{"formula": "SrLiP₃O₉", "sg": "P-1, triclinic", "xc": "HSE", "calculated bandgap energy [eV]": 7.71}